Simulation summary

[r2SCAN+U] La3CuCo2O9 (P-3c1): distance to the next valence band of its spin = 0.01 eV
[r²SCAN] Na3CePu2S6 (C2/m): distance to the next valence band of its spin = 0.49 eV, distance to the valence top of the other spin = 2.19 eV
[r2SCAN+rVV10] Cs₂NaYbBr₆ double perovskite: distance to the next valence band of its spin = 0.00 eV
[r2SCAN+rVV10] triclinic RbAg₂TeCl₈ (#2): distance to the next valence band of its spin = 0.02 eV
[r2SCAN+U] Sr2MnMoO6 (I4/m): distance to the next valence band of its spin = 0.00 eV
[r2SCAN+rVV10] monoclinic Sr₅InSe₆ (#12): distance to the next valence band of its spin = 1.32 eV
[r²SCAN] U3Pt3Sb4 (I-43d): distance to the next valence band of its spin = 0.07 eV
[r2SCAN+U] hexagonal RaSrMn₂O₆ (#194): distance to the next valence band of its spin = 0.05 eV
[r2SCAN+U] monoclinic MgMnGe₂O₆ (#15): distance to the next valence band of its spin = 0.00 eV
[r2SCAN+rVV10] K4LaCe3S8 (R-3m): distance to the next valence band of its spin = 0.00 eV, distance to the valence top of the other spin = 2.06 eV
[r2SCAN+U] monoclinic Ba₃ZnW₂O₉ (#5): distance to the next valence band of its spin = 0.12 eV
[r²SCAN] orthorhombic Y₂Pa₂Se₇ (#44): distance to the next valence band of its spin = 0.00 eV
[r2SCAN+U+rVV10] trigonal Pb₂MnI₆ (#162): distance to the next valence band of its spin = 0.09 eV
[r2SCAN+U] triclinic Na₂CdFeCl₆ (#1): distance to the next valence band of its spin = 0.46 eV
[r²SCAN] orthorhombic CsUOsO₆ (#74): distance to the next valence band of its spin = 0.04 eV
[r²SCAN] monoclinic HgNpGe₂O₈ (#12): distance to the next valence band of its spin = 0.12 eV
[r²SCAN] rhombohedral Mg₂InIrO₆ (#146): distance to the next valence band of its spin = 0.26 eV
[r²SCAN] Ca2HgOsO6 (R3): distance to the next valence band of its spin = 0.03 eV
[r²SCAN] 6H-perovskite Ba₃YRu₂O₉: distance to the next valence band of its spin = 0.06 eV
[r²SCAN] rhombohedral Fr₂AmTe₃O₁₂ (#166): distance to the next valence band of its spin = 0.00 eV
[r²SCAN] AgTiWO6 (C2/c): distance to the next valence band of its spin = 0.08 eV
[r²SCAN] orthorhombic PdTeO₄ (#60): distance to the next valence band of its spin = 0.00 eV
[r²SCAN] Bi2MgMnS4Cl2 (C2/m): distance to the next valence band of its spin = 0.19 eV
[r2SCAN+rVV10] triclinic C₇H₁₅B₁₀CoS₂ (#2): distance to the next valence band of its spin = 0.26 eV, distance to the valence top of the other spin = 0.02 eV
[r²SCAN] orthorhombic CuCrSnSe₄ (#74): distance to the next valence band of its spin = 0.00 eV
[r²SCAN] trigonal GdBiO₂S (#156): distance to the next valence band of its spin = 0.38 eV
[r2SCAN+U+rVV10] monoclinic FeGe₂F₆ (#15): distance to the next valence band of its spin = 0.38 eV
[r2SCAN+U] monoclinic KLiMn(CO₃)(PO₄) (#4): distance to the next valence band of its spin = 0.00 eV
[r2SCAN+rVV10] trigonal KNpSnCl₆ (#163): distance to the next valence band of its spin = 0.00 eV, distance to the valence top of the other spin = 1.57 eV
[r²SCAN] triclinic InPuO₄(OH)₂ (#2): distance to the next valence band of its spin = 0.18 eV
[r2SCAN+U] trigonal LaFeTeO₆ (#163): distance to the next valence band of its spin = 0.00 eV
[r2SCAN+rVV10] monoclinic Ba₂Cu₂PuSe₅ (#12): distance to the next valence band of its spin = 0.00 eV